When Ag$_{2}$ReF$_{7}$ (silver rhenium fluoride) (C2/c) is calculated with r2SCAN meta-GGA, the ΔE$_{f}$ is -1.91 eV/atom.

When BaSi$_{2}$O$_{2}$N$_{2}$ (Pbcn) is calculated with r2SCAN meta-GGA, the number of 2p electrons per nitrogen atom in filled states is 4.6 and the VBM-referenced center of mass of the occupied N 2p partial DOS is -3.39 eV.

When intermetallic NiPdZnGa (F$\bar{4}$3m) is calculated with r2SCAN meta-GGA, the unscreened intraband plasma energy is 7.37 eV, the lowest plasmon frequency is 13.80 eV, the Q$_{LSP}$ (−ε′/ε″) at 633 nm is 0.59, the solar absorptivity of the opaque material is 34 %, the luminous transmittance T$_{lum}$ for a 10 nm thin film is 42 % and the mean interband ε″ (800–2500 nm) is 6.3.

We ran r2SCAN meta-GGA on intermetallic Co$_{2}$NbIn (Fm$\bar{3}$m) and found that its electronic density of states at the Fermi level N(E$_{F}$) is 0.21 per eV per atom.

When intermetallic Ca$_{4}$MgAg$_{3}$ (P4/mmm) is calculated with r2SCAN meta-GGA, the rigidity modulus is 12.3 GPa, the E-modulus is 33.0 GPa, the Poisson's ratio σ is 0.34, the D$_{calc}$ is 4.00 g/cm3, the bulk modulus under hydrostatic loading is 35.2 GPa and the elastic anisotropy (universal index) is 0.14.

We ran r²SCAN+rVV10 on Y$_{6}$GaTe$_{5}$ (yttrium gallium telluride) (C2/m) and found that its CIELAB lightness is 62, its a* is -3, its yellowness (b*) is 8 and its CIELAB chroma is 9.

When Hf4GaSnN2 (P-6m2) is calculated with r2SCAN meta-GGA, the Hf–N nearest-neighbor distance is 2.24 Å, the Hf–Ga nearest-neighbor distance is 2.87 Å and the Hf–Sn nearest-neighbor distance is 3.03 Å.

When Na$_{2}$LiTaS$_{4}$ (sodium lithium tantalum sulfide) (P$\bar{4}$2m) is calculated with r²SCAN+rVV10, the ΔE$_{f}$ is -1.25 eV/atom.

We ran r²SCAN+rVV10 on C$_{22}$H$_{20}$CuN$_{4}$O$_{6}$ (P$\bar{1}$) and found that its single-crystal elastic constant C11 is 16.7 GPa, its single-crystal elastic constant C12 is 21.6 GPa, its single-crystal elastic constant C13 is 9.1 GPa, its single-crystal elastic constant C22 is 66.3 GPa, its single-crystal elastic constant C23 is 2.5 GPa and its single-crystal elastic constant C33 is 34.7 GPa.

We ran r²SCAN+rVV10 on Hg$_{7}$InS$_{6}$Cl$_{5}$ (P$\bar{1}$) and found that its number of 5d electrons per mercury atom in filled states is 9.9, its VBM-referenced center of mass of the occupied Hg 5d partial DOS is -6.07 eV, its number of 5s electrons per indium atom in filled states is 0.9, its VBM-referenced center of mass of the occupied In 5s partial DOS is -6.67 eV, its number of 5p electrons per indium atom in filled states is 1.5 and its number of 3p electrons per sulfur atom in filled states is 4.8.

When intermetallic Sc$_{3}$Al$_{5}$ (Cmcm) is calculated with r2SCAN meta-GGA, the V/N is 18.7 Å3/atom.

When UTaB$_{4}$ (uranium tantalum boride) (P6/mmm) is calculated with r2SCAN meta-GGA, the ε$_{2}$^inter(0.5 eV) is 86, the ε$_{2}$^inter(0.75 eV) is 59, the ε$_{2}$^inter(1 eV) is 48, the ε$_{2}$^inter(1.25 eV) is 37, the ε$_{2}$^inter(1.5 eV) is 30 and the ε$_{2}$^inter(2 eV) is 26.

When La$_{2}$CoNi$_{3}$Si$_{4}$ (lanthanum cobalt nickel silicide) (P$\bar{4}$m2) is calculated with r2SCAN meta-GGA, the magnetic moment at the Co site is 1.24 μB.

When intermetallic Rh$_{2}$NbIn (P4/mmm) is calculated with r2SCAN meta-GGA, the Drude plasma frequency is 5.61 eV, the rms electron group velocity at E$_{F}$ is 5.79 ×10⁵ m/s, the λ × ρ$_{0}$ is 9.65 ×10⁻¹⁶ Ω m², the lowest free-carrier plasma energy is 5.33 eV, the largest intraband plasma frequency is 6.15 eV and the figure of merit ρλ along the optimal transport axis is 9.50 ×10⁻¹⁶ Ω m².

When the 121Sb nuclear gamma resonance (NGR) spectrum of KSbF$_{4}$ (Pmmn) is calculated with r2SCAN meta-GGA, the ⟨δ⟩ relative to InSb is -5.71 mm/s.

We ran r2SCAN meta-GGA on Ba$_{2}$LaAg$_{2}$TaO$_{8}$ (P4/mmm) and found that its Ta–O nearest-neighbor distance is 1.93 Å, its Ag–O nearest-neighbor distance is 2.06 Å, its La–O nearest-neighbor distance is 2.57 Å and its Ba–O nearest-neighbor distance is 2.94 Å.

We ran r2SCAN meta-GGA on intermetallic Sc$_{4}$NiCu$_{2}$Zn (R$\bar{3}$m) and found that its single-crystal elastic constant C11 is 162 GPa, its single-crystal elastic constant C12 is 69.1 GPa, its single-crystal elastic constant C13 is 57.2 GPa, its single-crystal elastic constant C33 is 176 GPa, its single-crystal elastic constant C44 is 42.7 GPa and its single-crystal elastic constant C14 is -7.8 GPa.

When intermetallic V$_{5}$W$_{5}$Mo$_{2}$ (C2/m) is calculated with r2SCAN meta-GGA, the V–W nearest-neighbor distance is 2.64 Å and the V–Mo nearest-neighbor distance is 2.66 Å.

We ran r²SCAN+U+rVV10 on NiC$_{4}$O$_{4}$·4H$_{2}$O (C2/c) and found that its θ$_{CW}$ is -1.3 K.

When HfNiRu2B (P4/mmm) is calculated with r2SCAN meta-GGA, the rigidity modulus is 125 GPa, the E-modulus is 321 GPa, the Poisson's ratio σ is 0.28, the D$_{calc}$ is 11.5 g/cm3, the bulk modulus under hydrostatic loading is 240 GPa and the elastic anisotropy (universal index) is 0.28.

We ran r²SCAN+rVV10 on CsRbTiSe$_{2}$S (C2/m) and found that its number of 5p electrons per cesium atom in filled states is 6.0, its VBM-referenced center of mass of the occupied Cs 5p partial DOS is -7.54 eV, its number of 4p electrons per rubidium atom in filled states is 6.0, its VBM-referenced center of mass of the occupied Rb 4p partial DOS is -9.98 eV, its number of 3d electrons per titanium atom in filled states is 2.7 and its number of 4p electrons per selenium atom in filled states is 4.8.

We ran HSE06 hybrid DFT on TiNbO$_{4}$ (titanium niobium oxide) (P$\bar{1}$) and found that its largest magnitude of the magnetisation integrated over one Ti-centred atomic sphere is 0.67 μB.

We ran r2SCAN meta-GGA on 2H-AgGaO$_{2}$ (P6$_{3}$/mmc) and found that its average QTAIM atomic volume of Ag is 17.8 Å³, its average QTAIM atomic volume of Ga is 7.0 Å³ and its average QTAIM atomic volume of O is 11.5 Å³.

When HoRuGe (holmium ruthenium germanide) (Pnma) is calculated with r2SCAN meta-GGA, the reflectance at 450 nm is 46 %, the reflectance at 550 nm is 46 %, the reflectance at 633 nm is 49 % and the reflectance at 650 nm is 50 %.